DFT results

* KNa3Hf2O6 (P63/mcm): r2SCAN enthalpy of formation -2.7 eV atom⁻¹
* HfTi5N6 (C2/m): r2SCAN enthalpy of formation -1.9 eV atom⁻¹
* Sc2N (R-3m, no. 166): r2SCAN enthalpy of formation -1.4 eV atom⁻¹
* AgAlS2 (P3m1, no. 156): r²SCAN+rVV10 enthalpy of formation -0.8 eV atom⁻¹
* Mg2NbN3 (P2_1/c, no. 14): HSE06 enthalpy of formation -1.1 eV atom⁻¹
* Ag4Au3 (Immm, no. 71): r2SCAN enthalpy of formation -0.1 eV atom⁻¹
* MgNi4O8 (R3m, no. 160): r²SCAN+U enthalpy of formation -1.1 eV atom⁻¹
* Li4CrCl6F (F-43m): r²SCAN+U enthalpy of formation -2.0 eV atom⁻¹
* alpha-quartz SiO2 (P3_221, no. 154): r²SCAN+rVV10 enthalpy of formation -3.1 eV atom⁻¹; vs measured: formation enthalpy = -3.146 eV/atom (alpha quartz, single crystal, 298.15 K)
* Pt5CdP (P4/mmm, no. 123): r2SCAN enthalpy of formation -0.4 eV atom⁻¹
* Ni6SbTe2 (I-4m2, no. 119): r²SCAN+rVV10 enthalpy of formation -0.1 eV atom⁻¹
* Pr4GaSe3 (R-3m, no. 166): r2SCAN enthalpy of formation -1.7 eV atom⁻¹
* hexagonal Cs2NaGaF6: r2SCAN enthalpy of formation -3.1 eV atom⁻¹
* Ni3RhZn4 (Pmmm, no. 47): r2SCAN enthalpy of formation -0.3 eV atom⁻¹
* Ba2GeP2 (P2_1/c, no. 14): r2SCAN enthalpy of formation -1.1 eV atom⁻¹
* VO2(M1): r2SCAN enthalpy of formation -2.6 eV atom⁻¹; vs measured: formation enthalpy = -1427.2 kJ/mol for V2O4 (alpha, 298 K)